Calculated properties

According to MS1, RbK2P (Fm-3m) has an electron band mass of 0.21 m₀. According to r2SCAN meta-GGA, MgMn2Cl6 (C2/m) (remark: not the ground state) has an electron band mass of 1.59 m₀.